Calculated properties

r²SCAN+rVV10 run on ordered GeSe0.25S0.75 [P-1], As(Ge) center, ordered alloy, host site 2i (neighbors: 2 × S, 1 × Se, ⟨d⟩ = 2.47 Å) finished: minimum As–S interatomic distance in charge state -1 = 2.34 angstrom, distance of the As atom from the lattice site, charge -1 = 0.82 angstrom